{"formula": "W3Al", "sg": "Pm-3n", "xc": "r²SCAN", "mass density [g/cm3]": 15.66, "signed distance to the hull of all other phases (positive above) [meV/atom]": -13, "cohesion energy [eV per atom]": 6.97, "DOS at EF [per eV per atom]": 0.39}